Calculated properties

1. KCrOCl4 [I4]: r²SCAN+U ρ 2.14 g/cm^3
2. NaMn2O4H [#2]: r²SCAN+U+rVV10 largest atom-resolved magnetic moment 3.31 μB, volume magnetization μ0M 0.00 T, lowest energy among non-FM spin configurations, referenced to FM -41 meV per magnetic atom
3. orthorhombic zinc silicon nitride: HSE06 hybrid DFT theoretical energy band gap 4.82 eV
4. TlLaSe2 [P-3m1]: HSE06 hybrid DFT E_form -1.57 eV atom⁻¹
5. bismuth tellurobromide (BiTeBr) [#156]: r²SCAN with spin-orbit coupling r2SCAN+SOC band gap 0.50 eV [lab value: band gap 0.62 eV]
6. Mg4P2Te [#166]: HSE06 hybrid DFT theoretical energy band gap 1.72 eV
7. Sc4(SO4)5(S2O3) [P1]: G₀W₀@r²SCAN, before the exciton theoretical G0W0 band gap without excitonic effects 6.70 eV
8. ZrAg3F10 [#164]: r2SCAN meta-GGA net spin moment 0.00 μB per atom
9. SnZrF6 [#148]: r²SCAN+U (remark: without LO-TO splitting) ω_max(Γ) 599 cm-1
10. Fe2O3(OH) [C2/m]: r²SCAN+U ρ 4.63 g/cm^3, energy above the lowest-energy combination of other phases 116 meV atom⁻¹, DOS(EF) 0.21 per eV per atom
11. V2Li3O5 [#12]: r²SCAN+U E_form -2.46 eV atom⁻¹
12. Co2IBr2Cl [P2221]: r²SCAN+U+rVV10 theoretical energy band gap 2.42 eV
13. calcium ferrite (CaFe2O4) [#10]: r2SCAN meta-GGA ρ 4.24 g/cm^3, crystal binding energy relative to isolated atoms 5.28 eV atom⁻¹ [lab value: CaFe2O4 (Pnma): density 4.68 g/cm³]
14. Al4Pa [#74]: r2SCAN meta-GGA E_form -0.23 eV atom⁻¹
15. Sr2FeMoO6 [Fm-3m]: r2SCAN meta-GGA net spin moment 0.40 μB per atom [lab value: Sr2FeMoO6 (perovskite, Fe/Mo ordered): saturation moment per atom 0.4 μB (approximate, low temperature, extrapolated to full Fe/Mo order, neutron powder diffraction)]
16. YSb3F12 [Cm]: r²SCAN+D3 ρ 4.80 g/cm^3, energy above the lowest-energy combination of other phases 52 meV atom⁻¹
17. PtNiLa4Sb4 [#11]: r2SCAN meta-GGA elastic shear modulus 35 GPa, elastic modulus 90 GPa
18. BeEu2Si3 [#44]: r2SCAN meta-GGA net spin moment 0.00 μB per atom
19. Pt3ScY2 [#71]: r2SCAN meta-GGA E_form -1.34 eV atom⁻¹
20. cesium calcium chloride (CsCaCl3) [#148]: r²SCAN+rVV10 ρ 2.71 g/cm^3, crystal binding energy relative to isolated atoms 4.00 eV atom⁻¹ [lab value: CsCaCl3 (Pm-3m): density 2.9 g/cm³]
21. PdTeS [#156]: r²SCAN+rVV10 ρ 7.23 g/cm^3, crystal binding energy relative to isolated atoms 3.63 eV atom⁻¹, DOS(EF) 0.382 per eV per atom
22. calcium peroxide (CaO2) [#194]: optB86b-vdW average volume per atom 13.8 Å³ per atom
23. Zn3Na2RbAs3 [#193]: r2SCAN meta-GGA E_form -0.52 eV atom⁻¹
24. Rh3TiH [#221]: r2SCAN meta-GGA net spin moment 0.00 μB per atom
25. Sn5GaMn6Lu [#187]: r2SCAN meta-GGA average volume per atom 18.7 Å³ per atom
26. CrMg6LiO8 [#123]: r²SCAN+U transport spin polarization for the optimal current direction 0.0 %, maximal altermagnetic spin-splitting energy 0.00 eV, mean altermagnetic band splitting 0.000 eV
27. NbOsBaO6 [#149]: r²SCAN+rVV10 average volume per atom 15.3 Å³ per atom
28. HgTlF2 [#2]: r²SCAN+rVV10 bulk modulus K 31 GPa
29. Pt2IrW [#59]: r2SCAN meta-GGA theoretical energy band gap 0.00 eV
30. BaAgSeF [Cmme]: HSE06 hybrid DFT average volume per atom 24.1 Å³ per atom
31. Ir2CeB2 [#70]: r2SCAN meta-GGA net spin moment 0.22 μB per atom
32. MgWO4 [I41/amd], temperature: 1200: PET-MAD corrected by r²SCAN magnitude of the average coefficient of linear thermal expansion between 300 and 1200 K 17.3 10⁻⁶/K